Relaxed structures from a DFT study of the reaction N-H* + SiMe2(OMe)2 → N-SiMe2(OMe)* + MeOH (first ligand exchange) on β-Si3N4(0001) with 6.0 NH2 and 6.0 NH per nm²

They can include metastable forms, forms that only their symmetry keeps from distorting, and reference structures, such as a clean host or a free molecule. Many lattices were held, and may come from another functional. Learned potentials proposed many of the starting structures, and made any amorphous part.

A slab (3 C, 53 H, 69 N, 1 O and 46 Si atoms), relaxed in r2SCAN+rVV10 with the first 60 atoms held:
172
Lattice="13.1581 0 0 -6.5791 11.3953 0 0 0 27.5" pbc="T T F"
H 10.907 0.976 6
H 6.859 1.361 6
H 1.971 1.461 6
H 4.328 4.775 6
H 0.28 5.159 6
H 8.55 5.26 6
H -2.251 8.573 6
H 6.859 8.958 6
H 1.971 9.058 6
H 4.546 1.866 6.36
H -0.657 2.727 6.36
H 9.268 3.005 6.359
H -2.033 5.664 6.36
H 5.922 6.525 6.36
H 2.69 6.803 6.359
H 4.546 9.463 6.36
H -0.657 10.323 6.36
H -3.89 10.602 6.359
N 8.772 0 7.197
Si 10.487 0.212 7.197
Si 7.731 1.378 7.197
Si 1.52 2.207 7.197
N -0.203 2.392 7.197
N 4.609 2.426 7.197
N 8.752 2.779 7.197
N 2.193 3.798 7.197
Si 3.908 4.011 7.197
Si 1.152 5.177 7.197
Si 8.099 6.006 7.197
N -1.97 6.225 7.197
N 6.376 6.19 7.197
N 2.173 6.577 7.197
N -4.386 7.597 7.197
Si -2.672 7.809 7.197
Si 7.731 8.975 7.197
Si 1.52 9.804 7.197
N -0.203 9.989 7.197
N 4.609 10.023 7.197
N -4.406 10.375 7.197
N 4.386 0 8.649
N 10.985 1.02 8.649
N 1.97 1.372 8.649
N 6.782 1.406 8.649
Si 5.059 1.591 8.649
Si -1.152 2.42 8.649
Si 9.251 3.586 8.649
N -2.193 3.798 8.649
N 4.406 4.818 8.649
N 0.203 5.205 8.649
N 8.549 5.171 8.649
Si -1.52 5.39 8.649
Si 5.427 6.218 8.649
Si 2.672 7.384 8.649
N 4.386 7.597 8.649
N -2.173 8.617 8.649
N 1.97 8.969 8.649
N 6.782 9.003 8.649
Si 5.059 9.188 8.649
Si -1.152 10.017 8.649
Si -3.908 11.183 8.649
N 8.772 -0.001 10.132
Si 10.492 0.201 10.102
Si 7.737 1.391 10.107
Si 1.505 2.208 10.101
N -0.219 2.393 10.094
N 4.618 2.411 10.097
N 8.76 2.792 10.093
N 2.193 3.799 10.133
Si 3.915 3.996 10.101
Si 1.159 5.189 10.101
Si 8.086 6.007 10.101
N -1.962 6.214 10.094
N 6.361 6.189 10.094
N 2.183 6.589 10.093
N -4.388 7.598 10.129
Si -2.668 7.798 10.101
Si 7.737 8.988 10.101
Si 1.507 9.804 10.102
N -0.218 9.987 10.094
N 4.616 10.009 10.095
N -4.401 10.39 10.094
Si -1.169 10.006 11.548
N 4.382 0.001 11.646
N 10.991 1.001 11.554
N 1.951 1.377 11.555
N 6.799 1.421 11.563
Si 5.082 1.585 11.559
Si -1.166 2.409 11.555
Si 9.246 3.603 11.553
N -2.192 3.801 11.646
N 4.414 4.799 11.556
N 0.217 5.226 11.557
N 8.535 5.178 11.553
Si -1.505 5.388 11.556
Si 5.42 6.204 11.555
Si 2.673 7.399 11.55
N 4.389 7.596 11.648
N -2.177 8.603 11.554
N 1.954 8.971 11.558
N 6.792 9.018 11.555
Si 5.073 9.185 11.556
Si -3.915 11.199 11.554
N -0.154 2.431 12.932
N 4.557 2.445 12.942
N 8.747 2.733 12.93
N 6.424 6.215 12.937
N -2.011 6.257 12.939
N 2.2 6.512 12.941
N -0.16 10.006 12.919
N 4.551 10.051 12.936
N -4.41 10.325 12.938
Si 10.471 0.235 13.021
Si 7.723 1.372 13.045
Si 1.537 2.212 13.014
Si 3.902 4.019 13.015
Si 1.147 5.159 13.016
Si 8.119 6.005 13.018
Si -2.682 7.828 13.02
Si 7.722 8.959 13.015
Si 1.533 9.815 13.017
N 8.768 0.001 13.183
N 2.197 3.799 13.181
N 8.77 7.597 13.177
H 4.112 1.814 13.61
H 9.482 2.716 13.637
H -0.496 3.108 13.614
H -2.431 5.624 13.622
H 2.997 6.392 13.574
H 6.084 6.894 13.62
H 4.169 9.418 13.637
H -3.646 10.272 13.614
H -0.585 10.497 13.698
H 1.894 7.922 14.216
N 10.935 1.146 14.405
N 2.098 1.376 14.423
N 4.34 4.933 14.418
N 0.146 5.098 14.422
N 8.678 5.175 14.426
N -2.275 8.724 14.44
N 1.987 8.922 14.427
N 6.717 8.893 14.423
H 1.779 0.423 14.54
N 6.85 1.433 14.519
H 11.916 1.358 14.52
H 6.025 2.016 14.557
H 8.35 4.231 14.584
H 5.324 5.126 14.55
H -0.523 5.845 14.553
H 6.069 9.656 14.563
H -1.314 8.893 14.708
H 6.742 0.586 15.06
H -2.82 8.45 15.248
H 10.498 0.876 15.274
H 1.996 1.906 15.279
H 3.912 4.6 15.273
H 0.642 4.884 15.278
H 8.641 5.724 15.276
H 7.209 8.663 15.277
Si 1.605 9.298 16.043
O 0.059 9.937 16.035
H 9.013 0.188 16.425
H 0.899 7.012 16.647
H 3.745 10.403 16.665
C 2.682 10.597 16.832
H -1.589 10.737 16.937
H 2.617 7.256 16.991
C 1.63 7.725 17.042
C -0.555 10.485 17.189
H 6.537 0.002 17.518
H 2.519 10.639 17.914
H -0.564 9.769 18.021
H 1.4 7.898 18.098
